Calculated properties

Calculations on a (10-10)-oriented slab of Ca2Cu3 (about 11 Å thick, with strontium in place of the outermost calcium) with DFT-PBEsol (remark: doubtful) yield an average DOS within approximately ±0.2 eV of the Fermi level of 0.627 states/eV per atom.